Calculated properties

| compound | space group | system | theory | remark | result |
|---|---|---|---|---|---|
| SnZrNb2S8 | P3m1 | -0.8% biaxial strain in the (0001) plane | PBE+D3(BJ) | - | DOS within ~0.4 eV of EF 0.331 states/eV per atom; strain energy 1.387 meV/atom; average in-plane stress (tensile positive) -1.453 GPa |
| hexagonal Ca2Cd2AlAs | No. 174 | -1% (0001) biaxial strain | PBEsol | - | DOS within ~0.4 eV of EF 0.278 states/eV per atom; strain energy 1.353 meV/atom; average in-plane stress (tensile positive) -0.816 GPa |
| Pt2NiCu9 | P4/mmm | - | optB86b-vdW | doubtful | DOS within ~0.4 eV of EF 0.465 states/eV per atom |
| orthorhombic Cu2ZnSnSe4 (copper zinc tin selenide) | No. 40 | - | PBE | - | DOS within ~0.4 eV of EF 0.358 states/eV per atom; total energy with respect to the I-4-ordered phase 56.19 meV/atom |
| tetragonal IrNi3Si8 | No. 123 | - | PBEsol | - | DOS within ~0.4 eV of EF 0.216 states/eV per atom |
| orthorhombic MgCuO2 | No. 38 | - | PBE | doubtful | DOS within ~0.4 eV of EF 0.277 states/eV per atom |
| Zr5TiN6 | P-3m1 | - | r2SCAN+SOC | - | DOS within ~0.4 eV of EF 0.332 states/eV per atom |
| orthorhombic Mn2AlO4 | No. 74 | - | PBEsol+U | - | DOS within ~0.4 eV of EF 0.317 states/eV per atom; largest on-site spin moment 4.328 Bohr magnetons |
| TiNbN2 | Fd-3m | - | LDA | - | DOS within ~0.4 eV of EF 0.441 states/eV per atom |
| Hf3CN2 | C2/m | C2/m order with 44% unlike pairs | AM05 | - | DOS within ~0.4 eV of EF 0.243 states/eV per atom |
| trigonal Ga2YB3As6 | No. 156 | with the lattice vectors of Ga2InB3As6 | rev-vdW-DF2 | - | DOS within ~0.4 eV of EF 0.506 states/eV per atom |
| WN | P63mc | - | PBE | - | DOS within ~0.4 eV of EF 0.387 states/eV per atom |